formula  space group  functional  remark  result
Sc2ZnSi2  #127  DFT (r2SCAN)  -  volume-normalised absorption cross-section of a small spherical particle in water over 400–700 nm 12 μm²/μm³; volume-normalised absorption cross-section of a small spherical particle in water over 700–1350 nm 5.8 μm²/μm³
BaLaAgTe3  #63  r2SCAN+rVV10  -  electron density-of-states effective mass 0.75 m0; N_c at 300 K 1.6e+19 cm⁻³; gap to the next-higher conduction band 0.20 eV; hole effective mass 0.72 m0; m*_DOS,h 0.90 m0; effective density of states in the valence band at 300 K 2.1e+19 cm⁻³
BaAg2SiTeS3  #1  r2SCAN+rVV10  -  valence-band separation E_v1 − E_v2 1.27 eV
La6CoTe2  #189  r2SCAN+rVV10  -  5d-projected local density of states at the Fermi level per eV per lanthanum atom 0.80; 4f-projected local density of states at the Fermi level per eV per lanthanum atom 0.096; 3d-projected local density of states at the Fermi level per eV per cobalt atom 0.47; 5s-projected local density of states at the Fermi level per eV per tellurium atom 0.012; 5p-projected local density of states at the Fermi level per eV per tellurium atom 0.075
Pd3Au2Zn  #65  DFT (r2SCAN)  -  bulk elastic modulus 162 GPa
Y3MgZn2  #123  DFT (r2SCAN)  -  ε_2^inter(0.5 eV) 52; ε_2^inter(0.75 eV) 29; ε_2^inter(1 eV) 25; ε_2^inter(1.25 eV) 24; ε_2^inter(1.5 eV) 24; ε_2^inter(2 eV) 18
CdGa2I6  #146  r2SCAN+rVV10  -  4d orbital population per Cd atom (occupied states) 10; centre of gravity of the occupied Cd 4d states with respect to the top of the valence band -8.32 eV; 4s orbital population per Ga atom (occupied states) 1.1; centre of gravity of the occupied Ga 4s states with respect to the top of the valence band -6.46 eV; 4p orbital population per Ga atom (occupied states) 1.9; 5p orbital population per I atom (occupied states) 5.3
Ho2ReO5  I4/m  hybrid DFT (HSE06)  4f levels left out  calculated minimum direct band gap 1.98 eV; calculated electronic band gap E_g with SOC included 1.81 eV; calculated minimum vertical band gap in the presence of SOC 1.86 eV
Al4TiO8  #12  DFT (r2SCAN)  -  Al–O nearest-neighbor distance 1.75 Å; Ti–O nearest-neighbor distance 1.93 Å
LiMnIn2Br5  Cmc21  r2SCAN+U+rVV10  -  net magnetization 0.0 μB/atom
Sc4Ir3Pd  #123  DFT (r2SCAN)  -  Sc–Ir nearest-neighbor distance 2.79 Å; Sc–Pd nearest-neighbor distance 2.81 Å
BaYB12  #225  DFT (r2SCAN)  -  N(E_F) 0.069 per eV per atom
C7H5N  C2/c  hybrid DFT (HSE06)  -  calculated band gap 4.3 eV
AgRuH2Cl8  P-1  r2SCAN+rVV10  -  electron density-of-states effective mass 3.6 m0; N_c at 300 K 1.7e+20 cm⁻³; energy separation to the next conduction band of the same spin 0.16 eV; hole effective mass 3.0 m0; m*_DOS,h 9.1 m0; effective density of states in the valence band at 300 K 6.9e+20 cm⁻³
La4YPd15  #123  DFT (r2SCAN)  -  mean Bader charge on lanthanum atoms 1.47 e; mean Bader charge on yttrium atoms 1.74 e; mean Bader charge on palladium atoms -0.51 e
CsTl2OsCl8  #10  r2SCAN+rVV10 shifted to the HSE06 gap  -  refractive index in the long-wavelength limit 2.80; ε_inf 7.84; n(589 nm) 1.82; Δn (long-wavelength limit) 0.921; birefringence at 589 nm 0.948; energy at which direct absorption first reaches 1 per micrometre 0.88 eV
Sc2Fe2GeSiC  #8  DFT (r2SCAN)  -  bulk elastic modulus 125 GPa
ilmenite-type LiNbO3  #148  DFT (r2SCAN)  -  elastic constant C11 225 GPa; elastic constant C12 109 GPa; elastic constant C13 19.3 GPa; elastic constant C33 132 GPa; elastic constant C44 21.8 GPa; elastic constant C14 9.2 GPa
CaNi4Ag  #216  DFT (r2SCAN)  -  T_C 235 K; magnetic transition temperature from mean-field theory (MFT) 350 K; Curie-Weiss temperature θ_CW 350 K; magnon bandwidth 600 meV
Ba2MoN3  P-1  r2SCAN shifted to the HSE06 gap  -  calculated absorption onset relative to the band gap 0.12 eV; energy at which direct absorption first reaches 10 per micrometre 2.31 eV; direct absorption coefficient at 589 nm 8.0 per μm; maximum theoretical PV efficiency for a 0.5-micrometer-thick absorber (direct absorption only) 29.1 %
AgCu2SiSe4  #121  DFT (r2SCAN)  -  reflectance at 450 nm 25 %; reflectance at 550 nm 18 %; reflectance at 633 nm 13 %; reflectance at 650 nm 12 %
CuZnNiF6  P42nm  r2SCAN+U  -  electron band mass 4.00 m0
C13H18BrNO2  P-1  r2SCAN+rVV10  -  bulk/shear modulus ratio 2.06; v_l 3.67 km/s; transverse acoustic velocity 1.99 km/s; average sound velocity 2.22 km/s; Debye temperature θ_D 318 K; minimum lattice thermal conductivity κ_min 0.99 W m⁻¹ K⁻¹
C7H17Br2MnNO4  P21  r2SCAN+rVV10  -  V/N 10 A^3/atom